DFT results

crystal & symmetry & case & method & DOS near E$_F$ (about ±0.2 eV) [states/eV per atom] \\
\hline
Sn$_2$CuAu & P$\bar{3}$m1 & (10$\bar{1}$0) slab, 7.5 Å film & DFT (PBEsol) & 0.566 \\